DFT results

formula	theory	interlayer binding energy [meV/Å²]	d_interlayer [Å]	interfacial dipole step ΔV [eV]
SrFI/tin diselenide vdW heterojunction	r²SCAN+rVV10	9.99	3.72	-0.0602
boron nitride/PtSeS vdW heterojunction	r²SCAN+rVV10	15.9	3.36	-0.219
lanthanum oxybromide/bismuth oxyiodide vdW heterojunction	r²SCAN+rVV10	10.3	3.66	-0.00519
WSi2N4/tin disulfide vdW heterojunction	r²SCAN+rVV10	16.2	3.38	-0.105